MACE-MPA-0 (machine-learned potential) run on Cr2GaC MAX phase [P63/mmc], +1.5% uniaxial strain along [1-100] finished: strain energy per atom = 1.947 meV atom⁻¹, uniaxial stress σ (positive in tension) = 3.655 GPa